First-principles data

Crystal  Space group  System  Method  Remark  Result
Hf4ZnAlN2  P-6m2  (11-20) surface, 8.0 Å film  HSE06  doubtful: it includes the strain energy of another functional's geometry  surface energy γ 2.1 J/m2
Ta4Ga2C (tantalum gallium carbide)  Pbam  (100) slab, 3.6 Å thick  MACE-MPA-0 (machine-learned potential)  -  surface energy γ 2.0 J/m2
(001)-oriented ordered pyrite sodium superoxide surface  -  10.9 Å thick  rVV10  -  ionization energy 4.1 eV
Ni2Ge  P63/mmc  Mn substituting for Ge, 1 in 12  PBEsol  -  ΔE_sub 1.1 eV
MgCd2Hg2Se5  I-4m2  -  mTASK  -  electron band mass 0.15 mₑ
NiGa2O4  Imma  -  WC  not the ground state  maximum spin magnetic moment on a single atom 1.556 μ_B
Ti-Ru compound Ti3Ru  Immm  (010) slab, 6.7 Å thick  HSE06  doubtful: it includes the strain energy of another functional's geometry  surface energy γ 2.4 J/m2
Ba-Ir-In compound BaIrIn4  Pmma  Pb_In (next to 2 Ir), 1 out of 16  r2SCAN  -  ΔE_sub 0.7 eV
Mg3Zn3S4Te2  P3m1  V_Te (q = 0) (next to 4 Mg), 36 atoms per supercell, pure elements as reference  r2SCAN  -  defect formation energy 2.6 eV
GeSi2N4  P2_1/m  -  PBEsol  -  average ε∞ 4.547; n∞ (orientational average) 2.132
Ta4WSe10 (tantalum tungsten selenide)  Cm  free-standing 2D crystal, 1L  r²SCAN+D3(BJ)  -  mean nearest-neighbor separation 2.571 Å; distance between the outermost atomic planes 3.400 Å; cell parameter a 3.424 Å; b 29.67 Å
V5B2P  I4/mcm  H_i (q = 0), 32 atoms per supercell, pure elements as reference  PBEsol  -  defect formation energy -0.6 eV
wurtz-stannite Cu2CdSiS4  -  -  r2SCAN  -  formation energy from the elements -0.6 eV/atom
Ni8N (nickel nitride)  Fm-3m  (111) slab, 16.4 Å thick  HISS  -  calculated band gap Eg 0.0 eV
Ba2Se3 (barium selenide)  I4_1md  (110) slab, 8.6 Å thick  rev-vdW-DF2  -  E_vac − E_CBM 3.1 eV
La-Pd compound La3Pd  Pnma  -  r2SCAN  -  cell parameter a 7.338 Å; b 10.39 Å; length of lattice vector c 6.773 Å; ρ 6.731 g/cm³; mean nearest-neighbor separation 2.989 Å; separation of the closest pair of atoms 2.983 Å